Calculated properties

Compound & System & Theory & Remark & Zr 3d5/2 binding energy (referenced to the vacuum level of the adsorbate-free surface, calibrated to one measured line) [eV] \\
\hline
clean monoclinic ZrO2(-111) surface & surface Zr atom (bonded to 6 O and H; 0.9 Å below the adsorbate-free surface's top heavy atom) beside reacted B2H6 (rearranged), adsorbed at a surface density of 0.75 × 10¹⁴ per cm² & HSE06 ΔSCF on r²SCAN+rVV10 geometries & its lab check passed, but had no case like this; its calibration, in a metal, may not carry over; other products may be lower; less sure for a transition metal in a compound & 186.80 \\